DFT results

We ran RPBE on r2SCAN geometries on one impact of a neutral 25 eV Ar atom on β-Si3N4(0001) with 6.0 NH2 and 6.0 NH per nm², after adding 5.3 HCl per nm² (incident along the normal, aimed at a point 0.1 Å from the highest Si atom, on a line that passes 1.22 Å from H 4.1 Å above the top and 0.33 Å from H 3.1 Å above the top, slab at 0 K) (remark: not checked against measurements; a longer run might end differently; an atom too slow to escape was removed all the same; one trajectory, not a mean) and found that its energy of the relaxed post-impact slab and all outgoing species at rest, relative to the initial slab plus the isolated projectile is 4.93 eV.

When an ordered monolayer of the thiol C12H26S (R-SH → RS* + ½ H2, R = dodecyl) on bare tetragonal W2N(001), of the β-Mo2N type is calculated with rev-vdW-DF2 (remark: this kind of calculation missed its lab check), the coverage Γ with the lowest energy per adsorbed molecule (3.64 or 5.46) is 3.64 molecules/nm².

We ran r²SCAN on interstitial H near the interface of orthorhombic HfO2(100) on amorphous SiO2 (6.4 Å into the amorphous SiO2 from interface 1, bonded to 1 O at charge +1, bonded to 1 Si at charge -1) (remark: one site in one model; its depth differs with its charge; the same calculation in HSE06 missed its lab check) and found that its thermodynamic transition level (+1/-1) with respect to the valence band maximum of orthorhombic HfO2 is 3.36 eV.

We ran RPBE on r2SCAN geometries on interstitial Rh in Ta [Im-3m] (remark: not checked against measurements) and found that its dissolution energy of Rh, referenced to bulk Rh is 2.66 eV.

When the reaction Si-O + CH3OH → Si-OCH3 + H-O of one molecule with one Si-O bond in non-crystalline Si2N2O (minimum over the sampled bonds of this type) is calculated with rev-vdW-DF2 on r2SCAN+rVV10 geometries (remark: the same calculation in r2SCAN+rVV10 missed its lab check on reaction energies; a learned potential made the glass; the attacked bond doesn't fully break), the reaction energy relative to the gas-phase molecule and the pristine glass (negative = exothermic) is -0.48 eV.

We ran HSE06+D3(BJ)//r2SCAN+rVV10 on a cluster of 4 Nb atoms on α-cristobalite SiO2(101) terminated by 2.4 OSi(CH3)3 and 2.4 OH groups per square nanometer (prior to any reaction with the substrate) (remark: the same calculation in r2SCAN+rVV10 missed its lab check; may include a change of the surface itself; an atom lies within the surface; the two forms lie at unlike depths, so it's no preference of shape; rests on an intact structure that is metastable against reacting with the surface) and found that its energy difference between heaped or upright and flat-lying structures (former minus latter) is -0.27 eV.

We ran PBE0-D3(BJ)/SMD//B3LYP-D4 on HF2⁻-induced Ge–Ge cleavage of Ge(GeH3)(OH)2-GeH3 in water (cluster model for Ge) (no added explicit waters, c(etchant) = 1 mol dm⁻³, via an associative pathway) (remark: this method missed its lab check; with so few waters the barrier may be far off; ωB97M-V's barriers for Ge and SiGe are far above those from measured etch rates) and found that its Gibbs free energy barrier at 25 °C (largest rise from the reactants or any preceding minimum) is 103.3 kJ/mol and its log10 of the Eyring rate constant per bond (s⁻¹) at 25 °C and 1 M etchant is -5.3.

We ran LAK on r2SCAN geometries on a Zn atom (bonded to 4 O; 3.82 Å from the defect) at an O vacancy (charge +2; the missing O was bonded to 2 In and 2 Ga; nearest metals Ga at 2.4 Å, In at 2.5 Å, Ga at 2.6 Å, In at 2.9 Å and In at 3.6 Å) in amorphous InGaZnO_x (In/Ga/Zn molar ratio 2/3/1) (remark: such values missed their lab check; a learned potential made the glass) and found that its ⁶⁷Zn NQCC (C_Q) is 14.0 MHz.

When an O atom (neighbours Zn at 1.89 Å (which has 4 O), Ga at 1.90 Å (5 O), Zn at 1.94 Å (4 O); 3.5 Å from the defect) at an O vacancy (charge 0; the missing O was bonded to 1 Ga and 3 Zn; nearest metals Zn at 1.6 Å, Ga at 1.6 Å, Zn at 2.4 Å, Zn at 2.4 Å and Ga at 3.2 Å) in amorphous Ga-Zn oxide (Ga:Zn = 1:5) (1 eV broadening, energy scale calibrated to ZnO's measured peak) is calculated with LAK with a full core hole on r2SCAN geometries (remark: such values missed their lab check; a learned potential made the glass), the O K-edge absorption threshold (taken at a cross-section of 0.25 Mb) is 531.63 eV, the centre of gravity of the oxygen K-edge X-ray absorption spectrum over 528–548 eV is 538.80 eV, the O K-edge XAS peak position (1st of 4 peaks) is 534.6 eV, the energy of the 2nd of 4 peaks in the O K-edge XANES is 538.3 eV, the O K-edge absorption peak energy (3rd of 4 peaks) is 542.6 eV and the X-ray absorption peak energy E_p (O K edge, 4th of 4 peaks) is 546.2 eV.

We ran r2SCAN+rVV10 with HSE06 band edges on C on Mg's site in Mg3CdTe4 [P-43m] (an ordered alloy, with the pure elements as reservoirs) (remark: not checked against measurements) and found that its formation energy with the Fermi level at midgap is 7.10 eV and its favored charge state for the Fermi level at the gap center is 0.00 e.

We ran HSE on the Zn_Al–H_i pair in wurtzite AlN (spin-1/2 center with charge -1, near-Cs symmetry) (remark: this charge is never the stable one) and found that its total spin population on the Al atoms is 0.08 electrons, its total spin population on the H atoms is 0.54 electrons, its total spin population on the N atoms is 0.38 electrons and its total spin population on the Zn atoms is 0.00 electrons.

When one additional F atom incorporated in an amorphous W4N matrix (ensemble mean over cells, highest-energy saddle on the easiest percolating route) is calculated with r²SCAN (remark: a learned potential made the glass), the distance from F to the nearest host atom is 2.04 Å and the F coordination number is 3.3.